{"formula": "beta-ZrF₄ (1̄11)", "case": "reaction ZrBr2* + F* + HBr(g) → ZrBr3* + HF(g) at a top Zr atom (originally bonded to 6 F), A = 1.80 nm² per surface cell", "xc": "r2SCAN+rVV10", "remark": "not checked against measurements; a state may be metastable", "reaction energy for uptake of the ligand [eV]": 0.49}
{"formula": "amorphous HfO₂ (6.7 F nm⁻²)", "case": "reaction Hf* + F* + CH3OH(g) → Hf(OCH3)* + HF(g) at a top Hf atom (originally bonded to 5 F and 1 O), A = 1.19 nm² per surface cell", "xc": "r2SCAN+rVV10", "remark": "not checked against measurements; one patch of a glass that a learned potential made; the surface is metastable, as it has a lower form", "reaction energy for uptake of the ligand [eV]": 0.04}
{"formula": "HfF₄ (100) surface", "case": "reaction Hf* + F* + SiBr4(g) → HfBr* + SiFBr3(g) at a top Hf atom (originally bonded to 6 F), A = 1.52 nm² per surface cell", "xc": "rev-vdW-DF2//r2SCAN+rVV10", "remark": "not checked against measurements", "reaction energy for uptake of the ligand [eV]": -0.21}
{"formula": "β-ZrF4(100)", "case": "reaction Zr(acac)3* + F* + Sn(acac)2(g) → Zr(acac)4* + SnF(acac)(g) at a top Zr atom (originally bonded to 6 F), 1.54 nm² cell", "xc": "r2SCAN+rVV10", "remark": "not checked against measurements; a state may be metastable; crowded by its periodic images", "reaction energy for uptake of the ligand [eV]": 0.57}
{"formula": "fluorinated β-Ga2O3(010), with 11.6 F per nm²", "case": "reaction Ga* + CO(g) → Ga(CO)* at a top Ga atom (originally bonded to 3 F and 2 O), 1.37 nm² cell", "xc": "RPBE//r2SCAN+rVV10", "remark": "not checked against measurements; the surface is metastable, as it has a lower form", "reaction energy for uptake of the ligand [eV]": -0.30}
{"formula": "amorphous-phase AlF₃", "case": "reaction AlI* + F* + HI(g) → AlI2* + HF(g) at a top Al atom (originally bonded to 5 F), A = 1.39 nm² per surface cell", "xc": "rev-vdW-DF2//r2SCAN+rVV10", "remark": "not checked against measurements; one site of one small amorphous model", "reaction energy for uptake of the ligand [eV]": 0.63}
{"formula": "fluorinated α-Al2O3(0001), with 10.2 F per nm²", "case": "reaction Al(acac)2* + F* + Hacac(g) → Al(acac)3* + HF(g) at a top Al atom (originally bonded to 3 F and 3 O), in a rebuilt form of the surface, 1.37 nm² cell", "xc": "RPBE//r2SCAN+rVV10", "remark": "not checked against measurements; a state may be metastable; crowded by its periodic images; the starting site has a lower form; the surface has many rebuilt forms, and lower ones may exist", "reaction energy for uptake of the ligand [eV]": 1.71}
{"formula": "fluorinated (101̄0) facet of wurtzite-phase ZnO carrying 11.9 F per square nanometre", "case": "reaction ZnI* + F* + HI(g) → ZnI2* + HF(g) at a top Zn atom (originally bonded to 4 F and 1 O), A = 1.34 nm² per surface cell", "xc": "HSE06-D3(BJ)//r2SCAN+rVV10", "remark": "not checked against measurements; a state may be metastable; the surface is metastable, as it has a lower form", "reaction energy for uptake of the ligand [eV]": -0.81}